Calculated properties

Q: What does r2SCAN+D4 give for Te₂SO₇ (Pmn2₁)?
A: The calculated least direct gap is 4.10 eV and the calculated band gap with spin-orbit coupling is 3.91 eV.

Q: What does HSE06 give for Ga₂BeGeN₄ (Pmn2₁)?
A: The calculated least direct gap is 4.05 eV, the calculated band gap with spin-orbit coupling is 4.05 eV, the density is 5.62 g/cm³ and the energy above competing phases is 21 meV/atom.

Task: estimate the HSE06 result for In₃Y₃Ca₂Te₈ (R3̄m).
Answer: calculated least direct gap 0.97 eV

Task: estimate the HSE06 result for GaZn₄LiN₄ (C2).
Answer: calculated least direct gap 1.31 eV, calculated band gap with spin-orbit coupling 1.31 eV, density 5.83 g/cm³ and energy above competing phases 141 meV/atom

Q: What does r2SCAN+U give for Th2NpO6 (P-3m1)?
A: The calculated least direct gap is 1.89 eV.

Q: What does HSE06 give for Ga₂BeO₄ (R3̄)?
A: The calculated least direct gap is 5.00 eV.

Q: What does HSE06 give for Pd₂B₂O₅ (Pmma)?
A: The calculated least direct gap is 2.54 eV.

Task: estimate the HSE06 result for Mg₂BN₂Cl (P6̄m2).
Answer: calculated least direct gap 4.38 eV, density 2.53 g/cm³ and energy above competing phases 34 meV/atom
Experiment gives Mg2BN2Cl (orthorhombic) a density of 2.385 g/cm³ (powder, X-ray density).

Q: What does r2SCAN give for GaTlCs₆Sb₄ (I222)?
A: The calculated least direct gap is 0.78 eV.

Q: What does HSE06 give for Ga₅CsSb₆ (P4₂/nnm)?
A: The calculated least direct gap is 1.11 eV.

Task: estimate the HSE06 result for Tb2OBr3 (C2/m) (remark: 4f levels left out).
Answer: calculated least direct gap 1.58 eV and calculated band gap with spin-orbit coupling 1.48 eV

Task: estimate the r2SCANh result for ZnBe4(CN2)5 (P42/mmc).
Answer: calculated least direct gap 3.70 eV, density 1.67 g/cm³ and energy above competing phases 80 meV/atom

Q: What does r2SCAN give for CaSn₂O₆H₆ (R3̄)?
A: The calculated least direct gap is 3.48 eV.

Q: What does r2SCANh give for SrCaHgGe (P4/nmm)?
A: The calculated least direct gap is 0.55 eV, the density is 6.08 g/cm³ and the energy above competing phases is 17 meV/atom.

Task: estimate the HSE06 result for Bi₂Sb₂C₃H₆Te₅Cl₂ (P1).
Answer: calculated least direct gap 0.93 eV

Q: What does HSE06 give for AlZnNOF₆ (C2/m)?
A: The calculated least direct gap is 3.85 eV.